Computed values

- Ca2TiO4 member of the Ruddlesden-Popper homologous series, single-domain (001) film, +2% epitaxial strain, P42/ncm phase, parent Ruddlesden-Popper axes a ≤ b, T = 0 K, fixed strain: DFT-PBEsol (remark: the same calculation in r2SCAN+rVV10 missed its lab check) effective dielectric constant perpendicular to the film plane over a ±1 MV/cm field range 18.4, induced OOP polarization at a bias field of 1 MV/cm 1.54 μC/cm2, energy density ∫E dP on charging to 1 MV/cm along the surface normal 0.77 J/cm³
- isolated Ru⁰–Pb⁰ atom pair, lowest-lying state found, unrestricted orbitals: scalar-relativistic ωB97M-V (remark: unlike r2SCAN's) N↑ − N↓ at 0.5 Å separation 2, N↑ − N↓ at 1 Å separation 0.00
- reaction in which H2O2 in water oxidizes the germanium–silicon bond of the SiGe model cluster GeHF2-SiH3, reactants plus 3 explicit H2O, etchant conc. 1 M, multistep oxidative route: ωB97M-V/C-PCM//B3LYP-D4 (remark: this method missed its lab check; the change with temperature is unreliable; ωB97M-V's barriers for Ge and SiGe are far above those from measured etch rates) log10(k_Eyring/s⁻¹) per bond at 80 °C with 1 mol/L etchant -1.1
- amorphous phase of In-Ga-Zn-O with 1:3:6 cation stoichiometry, Ga atom (with a share of the trapped electrons; neighbours O at 1.85, 1.90 and 1.91 Å; nearest metal Ga at 2.37 Å; 4.1 Å from the defect) at an O vacancy holding one H (charge -1; as H on metal; the missing O was bonded to 1 Ga and 3 Zn; nearest metals Ga at 1.8 Å, Zn at 1.9 Å, Zn at 2.2 Å, Zn at 2.6 Å and Zn at 3.3 Å): DFT-r2SCAN (remark: a learned potential made the glass; metals trap two of the electrons, and in HSE06 such forms are almost never as stable as charge +1) sphere-projected s population difference for the same atom (defective minus defect-free) 0.11
- Zr3Pd4 (space group R-3), r²SCAN geometry: r2SCAN + SOC + Boltzmann transport with a constant mean free path (remark: not checked against measurements) orbital MR (B ⊥ I, Bλ = 100 T nm, three-axis average) 2.8 %, orbital MR (B ⊥ I, Bλ = 1000 T nm, three-axis average) 64 %, orbital Δρ∥/ρ0 averaged over three axes at Bℓ = 100 T·nm 1.5 %, orbital Δρ∥/ρ0 averaged over three axes at Bℓ = 1000 T·nm 31 %
- gas-phase oxidative addition of CH4 to RhCl(PF3) to form RhH(CH3)Cl(PF3): ωB97M-V//ωB97X-D3(BJ) (remark: this method missed its lab check on activation energies) enthalpic barrier at 298 K from infinitely separated reactants along the singlet reaction path 12.2 kJ/mol
- a-HfO2 on a-Al2O3, Hf atom (bonded to 5 O at 1.94 to 2.13 Å; 4.3 Å into the amorphous HfO2 from the interface) in a stack: DFT-HSE06 (remark: one small model of the interface) ground-state intrinsic atomic orbital charge q_IAO of Hf 1.53 e
- monoclinic HfO2, nitrogen at the oxygen position, O site surrounded by 3 Hf atoms averaging 2.08 Å away, m_tot(q = 0) = 1 μB, m_tot(q = -1) = 0 μB, q = -1 not in its ground-state configuration: DFT-HSE06 (remark: one charge is never the lowest (negative U); the host also self-traps holes; from an extrapolated curve; such barriers missed their lab check, and real ones can be far lower) classical thermal barrier for hole capture from the 1D configuration-coordinate model, starting charge state -1 0.25 eV